When As$_{2}$La$_{6}$PSb$_{3}$ (C2/m) is calculated with HSE06, the heat of formation is -1.65 eV per atom. When AsCuTe (Pmn2$_{1}$) is calculated with r2SCAN, the heat of formation is 0.05 eV per atom. We ran LDA on AlY$_{2}$Zn$_{3}$ (Cm) (remark: doubtful: it includes the strain energy of another functional's geometry) and found that its heat of formation is -0.45 eV per atom. When Al2S2Se (Immm) is calculated with PET-MAD-S 1.6 (machine-learned potential), the heat of formation is -1.07 eV per atom. When HgS$_{3}$Zn$_{2}$ (P6$_{3}$mc) is calculated with r2SCAN, the heat of formation is -0.71 eV per atom. We ran OFR2 on VIr3 (Pm-3m) and found that its heat of formation is -0.51 eV per atom. When InNaSe$_{3}$Zr (P2$_{1}$/m) is calculated with r²SCAN+rVV10, the heat of formation is -1.23 eV per atom. When Ge2SSe3 (C2) is calculated with PET-OMat-S (machine-learned potential), the heat of formation is -0.27 eV per atom. We ran PET-MAD-S 1.6 (machine-learned potential) on AgSnGaF6 (P312) and found that its heat of formation is -2.32 eV per atom. We ran rev-vdW-DF2 on Mo$_{3}$S$_{2}$Se$_{3}$Te (Cm) (remark: doubtful: it includes the strain energy of another functional's geometry) and found that its heat of formation is -0.71 eV per atom. We ran r2SCAN on Y2CuAgSe4 (Cm) and found that its heat of formation is -1.41 eV per atom. We ran r²SCAN+rVV10 on B$_{4}$HfY (P6/mmm) and found that its heat of formation is -0.89 eV per atom.